compound & symmetry & system & theory & remark & result \\
\hline
bare (-111) surface of monoclinic HfO2 & - & Si atom (in Cl3Si; bonded to 3 Cl, and to O of the surface) of reacted SiCl4 (split into Cl3Si (on Hf and O) and Cl (on Hf)), coverage 0.76 per nm² & r2SCAN on r2SCAN+rVV10 geometries & other products may be lower & net Bader charge of the silicon atom in the ground state 2.98 e; q_Bader(Si) with the core hole (hole charge included) 2.62 e; gain in QTAIM electron population of the adsorbate due to the core hole (exaggerates the charge transfer) 0.32 \\
the Ru-rich antiphase boundary on (2 1 0) with displacement vector 1/2[1 -1 1] in CsCl-type RuAl & - & - & r2SCAN & - & excess volume per area (against the perfect crystal with as many atoms) 0.16 Å; minimum Al-Al distance 2.81 Å; shortest aluminum-ruthenium distance 2.52 Å; minimum Ru-Ru distance 2.60 Å \\
diffusion of the Si self-interstitial along the coincidence interface of Si-terminated CoSi2(111) with N-terminated wurtzite AlN(000-1) & - & matched at 9:13 surface cells, rotated by 13.9°, AlN strained by 0.7% and 0.7% & RPBE & the same calculation in r2SCAN missed its lab check; an idealized interface; the defect's lowest form includes an antisite, and might come apart & E_seg relative to the same defect in bulk CoSi2 (negative = bound) -1.89 eV \\
the aqueous cleavage of the Hf-O bond of Hf(OH)3-OAl(OH)2(H2O) (a cluster model of doped or mixed HfO2) by HF & - & 3 further explicit waters, etchant at 1 mol/L, a path on which the metal first binds the new group & ωB97M-V/SMD//B3LYP-D4 & this method missed its lab check; the change with temperature is unreliable; the metal has fewer neighbors than in many solids, so may react far more easily than its film; the metal may hold too few waters; ωB97M-V's barriers on metals are below measured ones; forms with a further bridge, which can be much lower, were left out & ΔG‡(80 °C, largest rise from reactants or any earlier minimum) 53.3 kJ/mol; log₁₀(k_TST/s⁻¹) per bond (80 °C, [etchant] = 1 M) 5.0 \\
amorphous 3:2:1 indium-gallium-zinc oxide & - & O atom (bonded to 3 In and 1 Ga at 1.94 to 2.24 Å), defect-free, quenched sample 2 & LAK on r2SCAN geometries & such values missed their lab check; a learned potential made the glass & ¹⁷O quadrupole coupling C_Q (eQV_zz/h) 2.20 MHz \\
elemental silicon & P63/mmc, No. 194 & substitutional thallium atom occupying the silicon site at the (0001) stacking fault of type I3 (T2), charge -1, relative to its site in the bulk & PBEsol on rescaled r2SCAN geometries (VASP) & not checked against measurements & site energy ΔE in a hexagonal (ABA) stacking environment, 1.2 Å from the central plane of the planar defect 0.012 eV; E_site at d = 2.0 Å from the fault center (cubic layer) 0.071 eV \\
rearranged F-bearing amorphous Al2O3 surface at an adsorbed HF coverage of 7.2 nm⁻² & - & 1.11 nm² cell & HSE06//r2SCAN+rVV10 & a rebuilt layer, which a real surface needn't reach; one patch of a glass that a learned potential made & HOMO level of the slab's upper half relative to vacuum -9.33 eV; E_LUMO − E_vac for the upper half of the slab -2.84 eV \\
gas-phase dissociation Ge(SMe)4 → Ge(SMe)3 + SMe & - & - & B2GP-PLYP-D3(BJ)//ωB97X-D3(BJ) & not checked against measurements & BDE at 0 K 3.14 eV \\
aqueous-phase ligand exchange between [Si(OH)4] and C6H6O2 yielding [Si(C6H5O2)(OH)3] + H2O & - & ligand, in any protonation state: catecholate & ωB97M-V/C-PCM//B3LYP-D4 with no outer waters & not checked against measurements, and ωB97M-V/SMD's mean absolute error on binding constants is 8.1 log units & log Keq at 25 °C -3.1 \\
the gas-phase dissociative ionization e⁻ + Ru(acac)2 → Ru(acac)⁺ + acac + 2 e⁻ & - & acac: acetylacetonato & r2SCAN-D4//ωB97X-D3(BJ) & not checked against measurements & minimum energy thermochemically required for the reaction at 0 K 11.12 eV \\
non-crystalline InGaZnO4 with 6.9 surface OH per nm² & - & reaction O-Zr(NMe2)3* + H2O → O-Zr(NMe2)2(OH)* + HNMe2 (co-reactant's ligand exchange; following O-H* + Zr(NMe2)4 → O-Zr(NMe2)3* + HNMe2; the grafted Zr is bonded to one O and one OH of the surface), 1.16 nm² cell & transition-state theory on rev-vdW-DF2//r2SCAN+rVV10 & r2SCAN+rVV10 missed its lab check on barriers; a higher saddle may lie on the way; a lower path may exist; one patch of a glass that a learned potential made & base-10 logarithm of the per-site rate (s⁻¹, per free site) of barrier crossing from the gas at 1 Torr and 300 °C 4.7; base-10 logarithm of the per-site rate (s⁻¹, per free site) of barrier crossing from the gas at 1 Torr and 400 °C 4.3; log10(k/s⁻¹) from the adsorbed state at 100 °C 3.3; log10(k/s⁻¹) from the adsorbed state at 200 °C 5.4; log10(k/s⁻¹) from the adsorbed state at 300 °C 6.7; log10(k/s⁻¹) from the adsorbed state at 400 °C 7.7 \\
addition reaction MoO2Cl2 + SiH4 → MoO(SiH3)(OH)Cl2 in the gas phase & - & - & ωB97M-V//ωB97X-D3(BJ) & not checked against measurements & activation enthalpy ΔH‡ at 298 K for the singlet pathway from isolated reactants 176.0 kJ/mol \\
dissociation of adsorbed SiCl4 into adsorbed SiCl3 and Cl on Rh(211) & - & - & harmonic transition-state theory on RPBE//rev-vdW-DF2 & the saddle is mainly another motion than the bond's breaking; further bonds break past the saddle & log10 of the reverse rate constant in s⁻¹ at 300 °C, per site at unit coverages -3.2; log10 of the reactive uptake coefficient per gas-surface collision at T = 300 °C -7.8 \\
gas-phase dissociative ionization e⁻ + InMe(NH3) → In(NH3)⁺ + CH3 + 2 e⁻ & - & - & CCSD(T)//ωB97X-D3(BJ) & not checked against measurements & minimum energy thermochemically required for the reaction at 0 K 7.19 eV \\
gas-phase dissociation Si(NMe2)3(OH) → Si(NMe2)2(OH) + NMe2 & - & - & B2GP-PLYP-D3(BJ)//ωB97X-D3(BJ) & not checked against measurements & BDE at 0 K 4.25 eV \\
N–Ge pair (neutral atoms, isolated) & - & lowest electronic state found & scalar-relativistic r2SCAN & - & relative energy E_rel of the second-lowest vs. the lowest electronic configuration found at 0.125 Å 0.84 eV; relative energy E_rel of the second-lowest vs. the lowest electronic configuration found at 0.15 Å 0.50 eV; relative energy E_rel of the second-lowest vs. the lowest electronic configuration found at 0.2 Å 0.04 eV; relative energy E_rel of the second-lowest vs. the lowest electronic configuration found at 0.25 Å 0.17 eV; relative energy E_rel of the second-lowest vs. the lowest electronic configuration found at 0.3 Å 0.16 eV; relative energy E_rel of the second-lowest vs. the lowest electronic configuration found at 0.5 Å 0.91 eV \\
amorphous TiO2 with 4.1 OH per nm² & - & reaction O-H* + Hf(OiPr)4 → O-Hf(OiPr)3* + iPrOH (Hf(OiPr)4 = tetraisopropoxohafnium), 1.46 nm² cell, gas at 10 Pa & transition-state theory on rev-vdW-DF2//r2SCAN+rVV10 & this method missed its lab check on sticking probabilities; includes a surface proton's move; no saddle was found; one patch of a glass that a learned potential made; the path is probably at a poor site & log10 of the net rate per site in s⁻¹ at 150 °C, for this reaction in the absence of competing ones 3.7; log10 of the net rate per site in s⁻¹ at 250 °C, for this reaction in the absence of competing ones 4.1; log10 of the net rate per site in s⁻¹ at 350 °C, for this reaction in the absence of competing ones 4.0; log10 of the net rate per site in s⁻¹ at 450 °C, for this reaction in the absence of competing ones 4.0 \\
S–Ba pair (neutral atoms, isolated) & - & lowest electronic state found, relative to the separate atoms & scalar-relativistic MP2 & not checked against measurements & pair interaction energy at an interatomic distance of 0.9 Å 246.8 eV; pair interaction energy at an interatomic distance of 1 Å 169.5 eV; pair interaction energy at an interatomic distance of 1.1 Å 116.8 eV; pair interaction energy at an interatomic distance of 1.2 Å 79.75 eV; pair interaction energy at an interatomic distance of 1.3 Å 53.19 eV; pair interaction energy at an interatomic distance of 1.4 Å 34.74 eV \\
clean W(110) surface & - & reaction [C4H7O]* + MoO2Cl2 → Cl* + [C4H7O]MoO2Cl* at a full inhibitor layer of butanal (bound by butanal → C4H7O* + ½ H2; 4.0 per nm²), 1.48 nm² cell & r2SCAN+rVV10 & not checked against measurements & ΔE, separated reactants → adsorbed products -1.55 eV \\
(Ca, Si)-codoped w-GaN with Ca on 16.7% and Si on 16.7% of cation sites & - & (0001) film at +2% biaxial strain, one quasi-random Ga32Ca8Si8N48 cell, single domain & r2SCAN+rVV10 & not checked against measurements & elastic constant C11 248 GPa; elastic constant C12 99 GPa; elastic constant C13 94 GPa; elastic constant C33 265 GPa; elastic constant C44 82 GPa \\
Mg+Sn co-substituted rocksalt AlN (cation-site fractions: 12.5% Mg, 12.5% Sn) & - & stress-free, one quasi-random Al36Mg6Sn6N48 cell & HSE06 on r2SCAN+rVV10 geometries & this method missed its lab check & calculated bandgap energy (counting any defect levels) 4.39 eV \\
FSG (SiOF) with 7 at.% F (modeled as Si36F8O68) & - & one H2O molecule, at one cell's bottleneck, in a ring of 10 Si and 10 O atoms, centred 2.37 Å from the nearest atom of the undisturbed glass, closest contact H to F 1.80 Å & r2SCAN on r2SCAN+rVV10 geometries & not checked against measurements; the glass is a bond-switching model & permeation barrier (highest point on the lowest-barrier path through the glass, relative to the free gas) -0.04 eV; Ea for diffusion (highest transition state on the easiest route through the glass vs. the most stable site) 0.32 eV \\
gas-phase ion-pair formation e⁻ + Ge(OH)(dmamp) → Ge(dmamp)⁺ + OH⁻ + e⁻ & - & dmamp: 1-dimethylamino-2-methyl-2-propoxo & PBE0-D3(BJ)//ωB97X-D3(BJ) & not checked against measurements & minimum energy thermochemically required for the reaction at 0 K 7.88 eV \\
polar orthorhombic (Pca21) ZrO2 with Mg on 3.12% of the cation sites and compensating vacancies on 1.56% of the O sites & - & clamped to the polar phase's (111) plane at +3% biaxial strain, in its own lowest orientation, one quasi-random Zr31MgO63 cell & r2SCAN+rVV10 & not checked against measurements; the best-oriented polar phase is strongly distorted & calculated bandgap energy (counting any defect levels) 4.09 eV \\